Simulation summary

BaMgO$_{7}$Te$_{2}$ (space group Ama2, no. 40), Na incorporated on the Ba sublattice, 1-in-4 replacement by DFT-HSE06 => calculated largest gap near E$_{F}$ 3.194 eV, calculated energy separation between the highest filled and lowest empty states 0.368 eV, total spin magnetic moment of the cell 1 Bohr magnetons, largest local magnetic moment (spin contribution) 0.325 Bohr magnetons